r²SCAN run on heavily Zn-doped Si3Ge (P-4m2) with 2.08% substitution on the Si sublattice (7.5×10²⁰ cm⁻³), ordered alloy, periodic array of neutral dopants, site beside 2 Si and 2 Ge, at the undoped r2SCAN lattice, site symmetry mm2, no spin-orbit coupling (remark: not checked against measurements; another form is close in energy, and other methods may prefer it) finished: Fermi level penetration into the valence band (rigid bands of the pure host, same hole density) = 0.430 eV, rigid-band DOS at E_F of the host at the same p-type carrier concentration = 5.9e+21 per eV per cm³
LAK on r2SCAN geometries run on AlAs (F-43m) with Si on 3.12% of the As sites (6.8×10²⁰ cm⁻³), periodic array of neutral dopants, at the undoped r2SCAN lattice, no spin-orbit coupling (remark: not checked against measurements) finished: Fermi level penetration into the valence band (rigid bands of the pure host, same hole density) = 0.146 eV, rigid-band DOS at E_F of the host at the same p-type carrier concentration = 6.9e+21 per eV per cm³
LAK on r2SCAN geometries run on F-43m BP with [Ge_P] = 1.3×10²¹ cm⁻³ (3.12% of P sites), periodic array of neutral dopants, at the undoped r2SCAN lattice, no spin-orbit coupling (remark: not checked against measurements) finished: Fermi level penetration into the valence band (rigid bands of the pure host, same hole density) = 0.360 eV, rigid-band DOS at E_F of the host at the same p-type carrier concentration = 5.9e+21 per eV per cm³
HSE06 on r2SCAN geometries run on GaSb (F-43m) with Cd on 6.25% of the Ga sites (1.1×10²¹ cm⁻³), periodic array of neutral dopants, at the undoped r2SCAN+rVV10 lattice, no spin-orbit coupling (remark: not checked against measurements) finished: Fermi energy below the valence band edge for jellium doping of the pure host to the same hole density = 0.388 eV
r²SCAN run on Zn-doped InSb (F-43m, 2.3×10²⁰ cm⁻³, 1.56% of In sites substituted), periodic array of neutral dopants, at the undoped r2SCAN+rVV10 lattice, no spin-orbit coupling (remark: not checked against measurements) finished: E_V − E_F = 0.126 eV, CBM position above E_F = 0.237 eV
LAK on r2SCAN geometries run on C-doped AlSb (F-43m, 5.4×10²⁰ cm⁻³, 3.12% of Sb sites substituted), periodic array of neutral dopants, at the undoped r2SCAN+rVV10 lattice, no spin-orbit coupling (remark: not checked against measurements) finished: E_V − E_F = 0.149 eV
TASK on r2SCAN geometries run on Cd-doped AlSb (F-43m, 5.4×10²⁰ cm⁻³, 3.12% of Al sites substituted), periodic array of neutral dopants, at the undoped r2SCAN+rVV10 lattice, no spin-orbit coupling (remark: not checked against measurements) finished: Fermi energy below the valence band edge for jellium doping of the pure host to the same hole density = 0.181 eV
r2SCAN on r2SCAN+rVV10 geometries run on Zn_In-substituted γ-InSe (R3m) at an Zn fraction of 6.25% on the In site, 1.1×10²¹ cm⁻³, bulk layered crystal, periodic array of neutral dopants, site beside 3 Se and 1 In (in its layer's lower half, along z), at the undoped r2SCAN+rVV10 lattice, site symmetry 3m, no spin-orbit coupling (remark: not checked against measurements; another form is close in energy, and other methods may prefer it) finished: Fermi energy below the valence band edge for jellium doping of the pure host to the same hole density = 0.462 eV
r²SCAN run on Si3Ge (P-4m2) with Al on 0.521% of the Si sites (1.9×10²⁰ cm⁻³), ordered alloy, periodic array of neutral dopants, site beside 2 Si and 2 Ge, at the undoped r2SCAN lattice, site symmetry mm2, no spin-orbit coupling (remark: not checked against measurements; another form is close in energy, and other methods may prefer it) finished: E_V − E_F = 0.113 eV, CBM position above E_F = 0.636 eV
TASK on r2SCAN geometries run on Ge-doped GaP (F-43m, 3.9×10²⁰ cm⁻³, 1.56% of P sites substituted), periodic array of neutral dopants, at the undoped r2SCAN lattice, no spin-orbit coupling (remark: not checked against measurements) finished: Fermi level penetration into the valence band (rigid bands of the pure host, same hole density) = 0.145 eV, rigid-band DOS at E_F of the host at the same p-type carrier concentration = 4e+21 per eV per cm³
LAK on r2SCAN geometries run on 4H-SiC (P63mc) with Be on 2.78% of the Si sites (1.3×10²¹ cm⁻³), periodic array of neutral dopants, site beside 4 C (hexagonal), at the undoped r2SCAN lattice, site symmetry 3m, no spin-orbit coupling (remark: not checked against measurements; another form is close in energy, and other methods may prefer it) finished: Fermi energy below the valence band edge for jellium doping of the pure host to the same hole density = 0.312 eV
TASK on r2SCAN+rVV10 geometries run on 2H-MoTe2 (P63/mmc) with Ta on 4.17% of the Mo sites (5.4×10²⁰ cm⁻³), bulk layered crystal, periodic array of neutral dopants, at the undoped r2SCAN+rVV10 lattice, no spin-orbit coupling (remark: not checked against measurements; the sampled k-points may miss some valleys) finished: Fermi energy below the valence band edge for jellium doping of the pure host to the same hole density = 0.131 eV
LAK on r2SCAN geometries run on GaP (F-43m) with Cd on 6.25% of the Ga sites (1.5×10²¹ cm⁻³), periodic array of neutral dopants, at the undoped r2SCAN lattice, no spin-orbit coupling (remark: not checked against measurements) finished: E_V − E_F = 0.272 eV, CBM position above E_F = 2.438 eV
HSE06 on r2SCAN geometries run on heavily Be-doped InAlP2 (P-4m2) with 6.25% substitution on the In sublattice (6.8×10²⁰ cm⁻³), ordered alloy, periodic array of neutral dopants, at the undoped r2SCAN lattice, no spin-orbit coupling (remark: not checked against measurements) finished: Fermi level penetration into the valence band (rigid bands of the pure host, same hole density) = 0.219 eV, rigid-band DOS at E_F of the host at the same p-type carrier concentration = 6.5e+21 per eV per cm³
LAK on r2SCAN geometries run on F-43m ZnSe with [Li_Zn] = 1.4×10²¹ cm⁻³ (6.25% of Zn sites), periodic array of neutral dopants, at the undoped r2SCAN lattice, no spin-orbit coupling (remark: not checked against measurements) finished: Fermi energy below the valence band edge for jellium doping of the pure host to the same hole density = 0.219 eV
LAK on r2SCAN geometries run on Ge-doped BP (F-43m, 6.7×10²⁰ cm⁻³, 1.56% of P sites substituted), periodic array of neutral dopants, at the undoped r2SCAN lattice, no spin-orbit coupling (remark: not checked against measurements) finished: Fermi energy below the valence band edge for jellium doping of the pure host to the same hole density = 0.231 eV
LAK on r2SCAN geometries run on diamond (Fd-3m) with B on 0.781% of the C sites (1.4×10²¹ cm⁻³), periodic array of neutral dopants, at the undoped r2SCAN lattice, no spin-orbit coupling (remark: not checked against measurements) finished: E_V − E_F = 0.327 eV, CBM position above E_F = 4.965 eV
r²SCAN run on heavily doped Si (Fd-3m) with Be substituting for 0.781% of the host atoms (3.9×10²⁰ cm⁻³), periodic array of neutral dopants, at the undoped r2SCAN lattice, no spin-orbit coupling (remark: not checked against measurements) finished: Fermi energy below the valence band edge for jellium doping of the pure host to the same hole density = 0.256 eV
TASK on r2SCAN geometries run on heavily Ga-doped Si3Ge (P-4m2) with 1.56% substitution on the Ge sublattice (1.9×10²⁰ cm⁻³), ordered alloy, periodic array of neutral dopants, at the undoped r2SCAN lattice, no spin-orbit coupling (remark: not checked against measurements) finished: Fermi energy below the valence band edge for jellium doping of the pure host to the same hole density = 0.138 eV
LAK on r2SCAN+rVV10 geometries run on 2H-WS2 (P63/mmc) with Sb on 2.08% of the S sites (7.7×10²⁰ cm⁻³), bulk layered crystal, periodic array of neutral dopants, at the undoped r2SCAN+rVV10 lattice, no spin-orbit coupling (remark: not checked against measurements) finished: Fermi level penetration into the valence band (rigid bands of the pure host, same hole density) = 0.437 eV, rigid-band DOS at E_F of the host at the same p-type carrier concentration = 3e+21 per eV per cm³
HSE06 on r2SCAN geometries run on GaAlAs2 (P-4m2) with Mg on 12.5% of the Al sites (1.4×10²¹ cm⁻³), ordered alloy, periodic array of neutral dopants, at the undoped r2SCAN lattice, no spin-orbit coupling (remark: not checked against measurements) finished: Fermi level penetration into the valence band (rigid bands of the pure host, same hole density) = 0.292 eV, rigid-band DOS at E_F of the host at the same p-type carrier concentration = 7.4e+21 per eV per cm³
TASK on r2SCAN geometries run on Zn-doped AlSb (F-43m, 5.4×10²⁰ cm⁻³, 3.12% of Al sites substituted), periodic array of neutral dopants, at the undoped r2SCAN+rVV10 lattice, no spin-orbit coupling (remark: not checked against measurements) finished: Fermi energy below the valence band edge for jellium doping of the pure host to the same hole density = 0.181 eV
LAK on r2SCAN geometries run on SiGe (F-43m) with Tl on 1.56% of the Si sites (3.7×10²⁰ cm⁻³), ordered alloy, periodic array of neutral dopants, at the undoped r2SCAN lattice, no spin-orbit coupling (remark: not checked against measurements) finished: Fermi energy below the valence band edge for jellium doping of the pure host to the same hole density = 0.187 eV
LAK on r2SCAN geometries run on 3C-SiC (F-43m) with Be on 6.25% of the Si sites (3.0×10²¹ cm⁻³), periodic array of neutral dopants, at the undoped r2SCAN lattice, site symmetry -43m, no spin-orbit coupling (remark: not checked against measurements; another form is close in energy, and other methods may prefer it) finished: Fermi energy below the valence band edge for jellium doping of the pure host to the same hole density = 0.434 eV
r²SCAN run on Li-doped ZnSe (F-43m, 3.4×10²⁰ cm⁻³, 1.56% of Zn sites substituted), periodic array of neutral dopants, at the undoped r2SCAN lattice, no spin-orbit coupling (remark: not checked against measurements) finished: E_V − E_F = 0.088 eV, CBM position above E_F = 1.957 eV
TASK on r2SCAN geometries run on P-doped ZnSe (F-43m, 6.9×10²⁰ cm⁻³, 3.12% of Se sites substituted), periodic array of neutral dopants, at the undoped r2SCAN lattice, no spin-orbit coupling (remark: not checked against measurements) finished: Fermi energy below the valence band edge for jellium doping of the pure host to the same hole density = 0.145 eV
TASK on r2SCAN geometries run on Hg-doped InP (F-43m, 6.1×10²⁰ cm⁻³, 3.12% of In sites substituted), periodic array of neutral dopants, at the undoped r2SCAN+rVV10 lattice, no spin-orbit coupling (remark: not checked against measurements) finished: E_V − E_F = 0.168 eV, CBM position above E_F = 1.887 eV
HSE06 on r2SCAN geometries run on Hg-doped InSb (F-43m, 4.5×10²⁰ cm⁻³, 3.12% of In sites substituted), periodic array of neutral dopants, at the undoped r2SCAN+rVV10 lattice, no spin-orbit coupling (remark: not checked against measurements) finished: E_V − E_F = 0.199 eV, CBM position above E_F = 0.453 eV
HSE06 on r2SCAN geometries run on GaAlAs2 (P-4m2) with Zn on 6.25% of the Ga sites (6.8×10²⁰ cm⁻³), ordered alloy, periodic array of neutral dopants, at the undoped r2SCAN lattice, no spin-orbit coupling (remark: not checked against measurements) finished: E_V − E_F = 0.195 eV, CBM position above E_F = 1.992 eV
r²SCAN run on Ge-doped BAs (F-43m, 5.7×10²⁰ cm⁻³, 1.56% of As sites substituted), periodic array of neutral dopants, at the undoped r2SCAN lattice, no spin-orbit coupling (remark: not checked against measurements) finished: E_V − E_F = 0.245 eV, CBM position above E_F = 1.561 eV
LAK on r2SCAN geometries run on heavily doped Si (Fd-3m) with Be substituting for 1.56% of the host atoms (7.7×10²⁰ cm⁻³), periodic array of neutral dopants, at the undoped r2SCAN lattice, no spin-orbit coupling (remark: not checked against measurements) finished: Fermi energy below the valence band edge for jellium doping of the pure host to the same hole density = 0.390 eV
HSE06 on r2SCAN+rVV10 geometries run on P_Se-substituted γ-InSe (R3m) at an P fraction of 6.25% on the Se site, 1.1×10²¹ cm⁻³, bulk layered crystal, periodic array of neutral dopants, site beside 3 In (in its layer's lower half, along z), at the undoped r2SCAN+rVV10 lattice, site symmetry 3m, no spin-orbit coupling (remark: not checked against measurements; another form is close in energy, and other methods may prefer it) finished: Fermi level penetration into the valence band (rigid bands of the pure host, same hole density) = 0.481 eV, rigid-band DOS at E_F of the host at the same p-type carrier concentration = 3.9e+21 per eV per cm³